DFT results

crystal, space group, system, functional, hole eff. mass (directional harmonic avg.) [m_0]
orthorhombic InAl2N3, #36, "under uniaxial strain of +1.5% in the [001] direction, other dimensions fixed", r2SCAN+rVV10, 0.735